Crystal, Space group, Case, Method, Remark, Result
amorphous In-Ga-Zn oxide (In:Ga:Zn = 2:1:1), -, "O atom (neighbours Zn at 1.94 Å (which has 4 O), In at 2.07 Å (5 O), In at 2.19 Å (6 O), Ga at 2.32 Å (5 O)), defect-free, quenched sample 1", HSE06 ΔSCF on r2SCAN geometries, not checked against measurements; a learned potential made the glass, core-level O 1s binding-energy shift (relative to its element's mean in the defect-free film) -0.36 eV
orthorhombic Hf0.5Zr0.5O2 between TiN(111) electrodes with 5.6 more O per nm², -, O atom (bonded to 3 Ti at 2.03 to 2.64 Å and 2 Hf at 2.14 to 2.27 Å; 2.3 Å from the defect's centre; 1.5 Å into the orthorhombic Hf0.5Zr0.5O2 from the electrode's outer plane that the polarization points towards) at F on O's site (2.0 Å into the orthorhombic Hf0.5Zr0.5O2 from the electrode's outer plane that the polarization points towards) in a stack, LAK ΔSCF on r2SCAN geometries, atoms' shifts narrowly missed their lab check; one small model of the interface; the oxide has a head-to-head domain wall, core-level O 1s binding-energy shift (relative to the same atom without the defect) -0.34 eV
wurtzite BeO, P63mc, "interstitial H next to interstitial H, charge 0, atom: O with 4 Be at 1.61 to 1.72 Å, 1.8 Å from the defect", HSE06 ΔSCF on r2SCAN geometries, such values missed their lab check, core-level O 1s binding-energy shift (relative to the perfect crystal) -0.27 eV
SiO2 on Si(001), -, O atom (bonded to 2 Si at 1.60 Å with an angle of 152°; 3.9 Å from the defect's centre; 2.6 Å into the amorphous SiO2 from the interface) at an O vacancy (charge 0; 3.9 Å into the amorphous SiO2 from the interface) in a stack, PBEsol ΔSCF on HSE06 geometries, atoms' shifts narrowly missed their lab check; one small model of the interface, core-level O 1s binding-energy shift (relative to the same atom without the defect) -0.09 eV; initial-state part of the O 1s shift (relative to the same atom without the defect) -0.12 eV; final-state (screening) part of the O 1s shift (relative to the same atom without the defect) 0.03 eV
HfZrO4, Pc, "F on O's site next to a vacancy of O, polar orthorhombic phase, Hf and Zr in alternate (001) planes, charge -3, on the O site with 2 Hf at 2.04 to 2.13 Å and 1 Zr at 2.17 Å and the O site with 2 Zr at 2.04 to 2.16 Å and 1 Hf at 2.13 Å, atom: O with 2 Hf at 2.06 to 2.17 Å and 2 Zr at 2.16 to 2.77 Å, 5.4 Å from the defect", r2SCAN ΔSCF, such values missed their lab check, core-level O 1s binding-energy shift (relative to the same site in the perfect crystal) -0.86 eV; core-level O 1s binding-energy shift (relative to the mean over O's sites in the perfect crystal) -0.65 eV; initial-state part of the O 1s shift (relative to the same site in the perfect crystal) -0.80 eV; final-state (screening) part of the O 1s shift (relative to the same site in the perfect crystal) -0.06 eV
non-crystalline In–Ga–Zn oxide with [In]:[Ga]:[Zn] = 10:1:1, -, "O atom (neighbours In at 2.10 Å (which has 4 O), In at 2.15 Å (6 O), In at 2.26 Å (6 O), In at 2.39 Å (4 O); 2.53 Å from the defect) at interstitial H (charge -1; as H on metal; nearest metals In at 1.8 Å, In at 2.7 Å, In at 2.7 Å, In at 3.1 Å and In at 3.1 Å)", HSE06 ΔSCF on r2SCAN geometries, "not checked against measurements; a learned potential made the glass; usually not the lowest form at this charge; without the cell's charged background, about 0.2 eV higher per unit of positive charge", core-level O 1s binding-energy shift (relative to its element's mean in the defect-free film) 0.41 eV
amorphous In-Ga-Zn oxide (In:Ga:Zn = 1:3:2), -, "O atom (neighbours Ga at 1.86 Å (which has 4 O), Ga at 1.92 Å (5 O), In at 2.13 Å (5 O)), defect-free, quenched sample 7", r2SCAN ΔSCF, not checked against measurements; a learned potential made the glass, core-level O 1s binding-energy shift (relative to its element's mean in the defect-free film) 0.10 eV
bare monoclinic HfO2(-111), -, "O atom (bonded to C, and to Hf of the surface; O-C 1.27 Å, O-surface Hf 2.19 Å) of intact adsorbed Mo(CO)6, coverage 0.76 per nm²", r2SCAN ΔSCF on r2SCAN+rVV10 geometries, not checked against measurements, core-level O 1s binding-energy shift (relative to O bonded to C in gaseous hexacarbonylmolybdenum) -3.37 eV; initial-state part of the O 1s shift (relative to O bonded to C in gaseous hexacarbonylmolybdenum) -2.28 eV; final-state (screening) part of the O 1s shift (relative to O bonded to C in gaseous hexacarbonylmolybdenum) -1.09 eV
OH-terminated amorphous Al2O3 (7.2 OH nm⁻²), -, "O atom (bonded to C and Al, and to Al of the surface) of intact adsorbed AlMe2(OiPr), at a coverage of 0.90/nm²", HSE06 ΔSCF on r2SCAN+rVV10 geometries, "not checked against measurements; one small patch, and a learned potential made the glass; the surface is metastable, as it has a lower form; a bond of the surface opens", core-level O 1s binding-energy shift (relative to O bonded to C and Al in gaseous AlMe2(OiPr)) 0.36 eV
amorphous Al2O3 film with Mo(110) top and bottom electrodes and 6.2 × 10¹⁴ cm⁻² of extra oxygen, -, added O atom (bonded to 3 Al at 1.75 to 1.91 Å; 3.5 Å into the amorphous Al2O3 from the electrode's outer plane) at interstitial O (3.5 Å into the amorphous Al2O3 from the electrode's outer plane) in a stack, PBEsol ΔSCF on r2SCAN geometries, "atoms' shifts narrowly missed their lab check; one small model of the interface; the stack has a lower, rebuilt form; includes a wider rearrangement of the stack; the shift's zero is unsure by a few tenths of an eV", core-level O 1s binding-energy shift (relative to the mean line 3 to 5.5 Å from the metal in the amorphous Al2O3 without the defect) -0.19 eV; initial-state part of the O 1s shift (relative to the mean line 3 to 5.5 Å from the metal in the amorphous Al2O3 without the defect) -0.26 eV; final-state (screening) part of the O 1s shift (relative to the mean line 3 to 5.5 Å from the metal in the amorphous Al2O3 without the defect) 0.07 eV
amorphous HfO2 between TiN(001) electrodes with 5.2 more O per nm², -, "O atom (bonded to 1 H at 0.97 Å, 1 Ti at 2.00 Å and 1 Hf at 2.39 Å; bonded to the added H; 2.1 Å into the amorphous HfO2 from the electrode's outer plane) at interstitial H (2.4 Å into the amorphous HfO2 from the electrode's outer plane) in a stack", r2SCAN ΔSCF, "atoms' shifts narrowly missed their lab check; one small model of the interface; the stack has a lower, rebuilt form; the shift's zero is unsure by a few tenths of an eV", core-level O 1s binding-energy shift (relative to the mean line 3 to 5.5 Å from the metal in the amorphous HfO2 without the defect) 1.13 eV
rutile SnO2, -, "vanadium-for-tin substitution, charge +1, atom: O with 1 V at 1.88 Å and 2 Sn at 2.14 to 2.15 Å, 1.9 Å from the defect", r2SCAN ΔSCF, such values missed their lab check, core-level O 1s binding-energy shift (relative to the perfect crystal) 0.24 eV; initial-state part of the O 1s shift (relative to the perfect crystal) 0.87 eV; final-state (screening) part of the O 1s shift (relative to the perfect crystal) -0.63 eV